Calculated properties

| Crystal | Symmetry | System | Functional | Remark | Result |
|---|---|---|---|---|---|
| Ca₃Mg₃In₂Ga | P6̄2m, hexagonal | - | PET-OMAD-S (machine-learned potential) | - | second-order elastic constant C44 37.04 GPa; Voigt-Reuss-Hill Poisson ratio ν_VRH 0.284; polycrystalline longitudinal sound velocity 4.095 km s⁻¹; S-wave velocity of the polycrystalline material 2.248 km s⁻¹; ΘD (elastic) 253.4 K |
| Ca2AuCu4As3 | P-4m2 | - | PET-OMAD-S (machine-learned potential) | - | second-order elastic constant C44 14.34 GPa; Voigt-Reuss-Hill Poisson ratio ν_VRH 0.385; polycrystalline longitudinal sound velocity 3.971 km s⁻¹; S-wave velocity of the polycrystalline material 1.720 km s⁻¹; ΘD (elastic) 223.9 K |
| In5P4Sb | R3m | - | PET-OMat-S (machine-learned potential) | - | second-order elastic constant C44 23.46 GPa; Voigt-Reuss-Hill Poisson ratio ν_VRH 0.282; HV (empirical estimate) 3.930 GPa; polycrystalline longitudinal sound velocity 4.217 km s⁻¹; S-wave velocity of the polycrystalline material 2.325 km s⁻¹; ΘD (elastic) 253.2 K |
| MnPd3Ni4 | I4/mmm | - | PET-OMat-S (machine-learned potential) | - | second-order elastic constant C44 103.8 GPa; Voigt-Reuss-Hill Poisson ratio ν_VRH 0.303; polycrystalline longitudinal sound velocity 5.090 km s⁻¹; S-wave velocity of the polycrystalline material 2.705 km s⁻¹; ΘD (elastic) 383.8 K |
| Hg₂ZnSe₂Te | I4̄m2, tetragonal | - | DFT (PBEsol) | - | second-order elastic constant C44 21.29 GPa; Voigt-Reuss-Hill Poisson ratio ν_VRH 0.357; polycrystalline longitudinal sound velocity 3.158 km s⁻¹; S-wave velocity of the polycrystalline material 1.490 km s⁻¹; ΘD (elastic) 163.7 K |
| Rb₂TiH₅ | P4/mmm, tetragonal | - | SevenNet-l3i5 (machine-learned potential) | - | second-order elastic constant C44 9.69 GPa; Voigt-Reuss-Hill Poisson ratio ν_VRH 0.205; polycrystalline longitudinal sound velocity 3.483 km s⁻¹; S-wave velocity of the polycrystalline material 2.122 km s⁻¹; ΘD (elastic) 254.7 K |
| VFe2Ni3 | P4/mmm | - | MACE-MPA-0 (machine-learned potential) | - | second-order elastic constant C44 126.1 GPa; Voigt-Reuss-Hill Poisson ratio ν_VRH 0.298; polycrystalline longitudinal sound velocity 6.307 km s⁻¹; S-wave velocity of the polycrystalline material 3.385 km s⁻¹; ΘD (elastic) 497.8 K |
| Ir₃PtCu₂ | P4mm, tetragonal | - | SevenNet-l3i5 (machine-learned potential) | - | second-order elastic constant C44 85.81 GPa; Voigt-Reuss-Hill Poisson ratio ν_VRH 0.348; polycrystalline longitudinal sound velocity 3.803 km s⁻¹; S-wave velocity of the polycrystalline material 1.836 km s⁻¹; ΘD (elastic) 254.5 K |
| AuAg₄ | I4/mmm, tetragonal | - | PET-MAD-S 1.6 (machine-learned potential) | - | second-order elastic constant C44 40.48 GPa; Voigt-Reuss-Hill Poisson ratio ν_VRH 0.358; polycrystalline longitudinal sound velocity 3.293 km s⁻¹; S-wave velocity of the polycrystalline material 1.548 km s⁻¹; ΘD (elastic) 199.7 K |
| Ni₂CuAl₃ | P3m1, trigonal | using the Ni₂AgAl₃ cell parameters | MACE-MPA-0 (machine-learned potential) | - | second-order elastic constant C44 34.14 GPa; Voigt-Reuss-Hill Poisson ratio ν_VRH 0.314; polycrystalline longitudinal sound velocity 4.754 km s⁻¹; S-wave velocity of the polycrystalline material 2.475 km s⁻¹; ΘD (elastic) 340.7 K |
| Sr₄HgPb₂ | R3̄m, rhombohedral | - | DFT (PBEsol) | - | second-order elastic constant C44 18.96 GPa; Voigt-Reuss-Hill Poisson ratio ν_VRH 0.224; polycrystalline longitudinal sound velocity 2.926 km s⁻¹; S-wave velocity of the polycrystalline material 1.745 km s⁻¹; ΘD (elastic) 173.4 K |
| B₄NP₂As | P3m1, trigonal | - | PET-MAD-S 1.6 (machine-learned potential) | - | second-order elastic constant C44 123.7 GPa; Voigt-Reuss-Hill Poisson ratio ν_VRH 0.232; HV (empirical estimate) 16.78 GPa; polycrystalline longitudinal sound velocity 9.237 km s⁻¹; S-wave velocity of the polycrystalline material 5.458 km s⁻¹; ΘD (elastic) 814.4 K |
| CoCu₃Al₂ | P4mm, tetragonal | - | MACE-MPA-0 (machine-learned potential) | - | second-order elastic constant C44 101.6 GPa; Voigt-Reuss-Hill Poisson ratio ν_VRH 0.344 |
| SrLaCu₂Al₁₂ | I4/mmm, tetragonal | - | PET-OMAD-S (machine-learned potential) | - | second-order elastic constant C44 38.12 GPa; Voigt-Reuss-Hill Poisson ratio ν_VRH 0.284; polycrystalline longitudinal sound velocity 5.568 km s⁻¹; S-wave velocity of the polycrystalline material 3.056 km s⁻¹; ΘD (elastic) 380.0 K |
| CrCu3 | I4/mmm | - | SevenNet-l3i5 (machine-learned potential) | not the ground state | second-order elastic constant C44 55.97 GPa; Voigt-Reuss-Hill Poisson ratio ν_VRH 0.370; polycrystalline longitudinal sound velocity 4.650 km s⁻¹; S-wave velocity of the polycrystalline material 2.114 km s⁻¹; ΘD (elastic) 305.9 K |
| SiSb₄Te₇ | P3̄m1, trigonal | - | rev-vdW-DF2 | - | second-order elastic constant C44 31.14 GPa; Voigt-Reuss-Hill Poisson ratio ν_VRH 0.227 |
| RhGe₂ | Fm3̄m, cubic | - | vdW-DF3-opt2 | - | second-order elastic constant C44 15.97 GPa; Voigt-Reuss-Hill Poisson ratio ν_VRH 0.445; polycrystalline longitudinal sound velocity 4.337 km s⁻¹; S-wave velocity of the polycrystalline material 1.367 km s⁻¹; ΘD (elastic) 180.1 K |
| Hf₄InC₂Sb | P6̄m2, hexagonal | - | SevenNet-l3i5 (machine-learned potential) | - | second-order elastic constant C44 46.10 GPa; Voigt-Reuss-Hill Poisson ratio ν_VRH 0.326; polycrystalline longitudinal sound velocity 4.149 km s⁻¹; S-wave velocity of the polycrystalline material 2.107 km s⁻¹; ΘD (elastic) 269.6 K |
| Rb₃SbSeTe₃ | R3m, rhombohedral | - | PET-OMat-S (machine-learned potential) | - | second-order elastic constant C44 5.13 GPa; Voigt-Reuss-Hill Poisson ratio ν_VRH 0.290; polycrystalline longitudinal sound velocity 1.973 km s⁻¹; S-wave velocity of the polycrystalline material 1.072 km s⁻¹; ΘD (elastic) 101.2 K |
| Sc₃FeO₆ | R3̄, rhombohedral | - | DFT (PBEsol) | not the ground state | second-order elastic constant C44 74.99 GPa; largest single-site spin moment (m_max) 3.922 μB; Voigt-Reuss-Hill Poisson ratio ν_VRH 0.316; polycrystalline longitudinal sound velocity 8.241 km s⁻¹; S-wave velocity of the polycrystalline material 4.274 km s⁻¹; ΘD (elastic) 633.7 K |
| V₄Os₃Co | P4/mmm, tetragonal | - | SevenNet-0 (machine-learned potential) | - | second-order elastic constant C44 58.66 GPa; Voigt-Reuss-Hill Poisson ratio ν_VRH 0.417; polycrystalline longitudinal sound velocity 5.052 km s⁻¹; S-wave velocity of the polycrystalline material 1.905 km s⁻¹; ΘD (elastic) 270.9 K |
| Rh₂AgGe | Fm3̄m, cubic | - | DFT (r2SCAN) | - | second-order elastic constant C44 17.41 GPa; Voigt-Reuss-Hill Poisson ratio ν_VRH 0.439; polycrystalline longitudinal sound velocity 4.583 km s⁻¹; S-wave velocity of the polycrystalline material 1.506 km s⁻¹; ΘD (elastic) 209.3 K |
| FePt₃Co₁₂ | P4/mmm, tetragonal | - | EAM (force field) | - | second-order elastic constant C44 92.62 GPa; Voigt-Reuss-Hill Poisson ratio ν_VRH 0.368; polycrystalline longitudinal sound velocity 4.608 km s⁻¹; S-wave velocity of the polycrystalline material 2.103 km s⁻¹; ΘD (elastic) 311.1 K |
| AgHgPS₄ | I4̄, tetragonal | - | PET-MAD-S 1.6+D3(BJ) (machine-learned potential) | - | second-order elastic constant C44 17.54 GPa; Voigt-Reuss-Hill Poisson ratio ν_VRH 0.372; polycrystalline longitudinal sound velocity 3.167 km s⁻¹; S-wave velocity of the polycrystalline material 1.430 km s⁻¹; ΘD (elastic) 166.8 K |
| TiPt₂Al₅ | I4/mmm, tetragonal | - | EAM (force field) | doubtful: it relaxed to a cell whose proportions differ from the given one's by over 8% | second-order elastic constant C44 44.76 GPa; Voigt-Reuss-Hill Poisson ratio ν_VRH 0.363; polycrystalline longitudinal sound velocity 4.873 km s⁻¹; S-wave velocity of the polycrystalline material 2.259 km s⁻¹; ΘD (elastic) 301.4 K |
| TaW₂N₃ | R32, rhombohedral | - | PET-MAD-S 1.6 (machine-learned potential) | - | second-order elastic constant C44 127.1 GPa; Voigt-Reuss-Hill Poisson ratio ν_VRH 0.295; polycrystalline longitudinal sound velocity 5.677 km s⁻¹; S-wave velocity of the polycrystalline material 3.063 km s⁻¹; ΘD (elastic) 467.0 K |
| CaCo₃SiGe₃O₁₂ | R3̄, rhombohedral | - | DFT (PBEsol) | - | second-order elastic constant C44 84.57 GPa; largest single-site spin moment (m_max) 2.477 μB; Voigt-Reuss-Hill Poisson ratio ν_VRH 0.298; polycrystalline longitudinal sound velocity 7.890 km s⁻¹; S-wave velocity of the polycrystalline material 4.234 km s⁻¹; ΘD (elastic) 669.0 K |
| MgAl₂HfO₆ | R3, rhombohedral | - | SevenNet-l3i5 (machine-learned potential) | - | second-order elastic constant C44 90.42 GPa; Voigt-Reuss-Hill Poisson ratio ν_VRH 0.276; polycrystalline longitudinal sound velocity 7.207 km s⁻¹; S-wave velocity of the polycrystalline material 4.011 km s⁻¹; ΘD (elastic) 617.9 K |
| Pt₄Au₃Sn | I4/mmm, tetragonal | - | MACE-MPA-0 (machine-learned potential) | - | second-order elastic constant C44 47.56 GPa; Voigt-Reuss-Hill Poisson ratio ν_VRH 0.402; polycrystalline longitudinal sound velocity 3.481 km s⁻¹; S-wave velocity of the polycrystalline material 1.410 km s⁻¹; ΘD (elastic) 184.7 K |
| ordered Ta₀.₅Nb₀.₅Ru₂ | P3̄m1, trigonal | - | PET-OMat-S (machine-learned potential) | - | second-order elastic constant C44 53.31 GPa; Voigt-Reuss-Hill Poisson ratio ν_VRH 0.363; polycrystalline longitudinal sound velocity 5.474 km s⁻¹; S-wave velocity of the polycrystalline material 2.542 km s⁻¹; ΘD (elastic) 341.1 K |
| SrHfTeO6 | P312 | - | MACE-MPA-0 (machine-learned potential) | - | second-order elastic constant C44 34.54 GPa; Voigt-Reuss-Hill Poisson ratio ν_VRH 0.288; polycrystalline longitudinal sound velocity 4.997 km s⁻¹; S-wave velocity of the polycrystalline material 2.726 km s⁻¹; ΘD (elastic) 364.8 K |
| Zr₃Pd₄Sb₂As₂ | I4̄2m, tetragonal | - | MACE-MPA-0 (machine-learned potential) | - | second-order elastic constant C44 21.57 GPa; Voigt-Reuss-Hill Poisson ratio ν_VRH 0.371; polycrystalline longitudinal sound velocity 3.833 km s⁻¹; S-wave velocity of the polycrystalline material 1.736 km s⁻¹; ΘD (elastic) 209.1 K |